1. Ru3Nb2TaGeSi2 (No. 38): HSE06 (remark: doubtful: it includes the strain energy of another functional's geometry) enthalpy of mixing ΔH_mix from the P-62m end members Ta3Ru3GeSi2 and Nb3Ru3GeSi2 -0.984 meV per atom
2. Ta2NbRu3GeSi2 (Amm2): r²SCAN (remark: doubtful: the cell and its end members may not have kept one structure) enthalpy of mixing ΔH_mix from the P-62m end members Ta3Ru3GeSi2 and Nb3Ru3GeSi2 -0.872 meV per atom